Simulation summary

* titanium mononitride (P63/mmc), starting prototype: wurtzite: AM05 near-Fermi-level density of states (DOS, window half-width ≈ 0.2 eV) 0.479 states/eV per atom, mean Fermi speed 4.934 10⁵ m/s, intraband plasma frequency ωp (isotropic average) 5.633 eV, ħω_p,ab 5.258 eV, ωp ∥ c 6.316 eV, mean ρ0 × λ over crystal directions 8.511 10⁻¹⁶ Ω m² [experiment: TiN (Fm-3m): plasma energy = 7 eV]
* VNiC (P-62m), in the unit cell of TiNiC: PBEsol calculated band gap 0.00 eV